When Mo2Sn3Si (Fmm2, No. 42) is calculated with PET-OMat-S (machine-learned potential), the Voigt–Reuss–Hill shear modulus is 72.68 GPa, the E_Hill is 183.1 GPa, the Poisson's ratio (Voigt–Reuss–Hill average) is 0.259, the longitudinal acoustic velocity (polycrystalline average) is 5.253 km/s, the polycrystalline shear wave velocity is 2.995 km/s and the elastic Debye temperature θD is 367.1 K. We ran AM05 on MgZn3Se3Te (P3m1, No. 156) and found that its volume per atom is 25.6 A^3/atom. We ran rSCAN on VCu3 (Fm-3m, No. 225) and found that its theoretical band-gap energy is 0.00 eV. When Zn3PCl2I (Pm, No. 6) is calculated with TASK, the conduction-band effective mass is 0.35 m_e. We ran GGA-PBEsol on AuAlS2 (C2/c) (+1.5% biaxial strain in the (001) plane) (remark: doubtful) and found that its ε∞ (isotropic average) is 9.173 and its directionally averaged long-wavelength refractive index is 3.029. When TaHfC (P-1, No. 2) is calculated with HSE (remark: doubtful: this method may have relaxed the cell to another structure than the given one), the N(E) within ~0.4 eV of EF is 0.380 states/eV per atom. We ran r²SCAN on Y2Rh3Al (R-3m, No. 166) and found that its density is 7.999 g/cc, its mean nearest-neighbor separation is 2.644 Å, its lattice parameter a is 5.623 Å, its c is 11.68 Å and its avg. NN distance at the Y site (16 neighbors) is 3.171 Å. We ran GFN1-xTB (tight binding) on Al2PAs (R-3m, No. 166) and found that its Voigt–Reuss–Hill shear modulus is 22.97 GPa, its E_Hill is 60.23 GPa, its elastic constant C11 is 78.54 GPa, its elastic constant C12 is 32.95 GPa, its elastic constant C13 is 33.30 GPa and its elastic constant C33 is 135.7 GPa. When In3BP3Sb (Amm2) is calculated with r²SCAN, the volume per atom is 23.8 A^3/atom. We ran HISS on Ga4AlAs5 (I-4, No. 82) and found that its lowest zone-centre optic mode frequency (negative when imaginary) is 101.9 1/cm. We ran WC on Sc6Bi4SeS (C2/m, No. 12) and found that its N(E) within ~0.4 eV of EF is 0.470 states/eV per atom. We ran PBEsol+DMFT on TiPtAl2 (P4/mmm, No. 123) and found that its largest screened d-shell local moment in the paramagnetic phase is 0.160 μ_B, its maximum instantaneous local moment of a d shell is 1.630 μ_B and its quasiparticle mass enhancement 1/Z is 1.134. When NiAlP (F-43m, No. 216) is calculated with MACE-MPA-0 (machine-learned potential), the volume per atom is 13.8 A^3/atom. When dicobalt nitride (Pnnm, No. 58) (+1.8% shear deformation between [001] and [100]) is calculated with MS-PBEl, the N(E) within ~0.2 eV of EF is 0.750 states/eV per atom, the strain-induced change in total energy is 1.014 meV per atom and the shearing stress is 1.999 GPa. We ran PET-OMat-S+D3(BJ) (machine-learned potential) on Ag2SrI4 (C2/m, No. 12) and found that its lowest zone-centre optic mode frequency (negative when imaginary) is 20.67 1/cm. When TaPt2 (Immm, No. 71) (12 GPa) is calculated with r²SCAN, the distance from Ta to its farthest first-shell neighbor is 2.825 Å and the volume change is -3.912 %.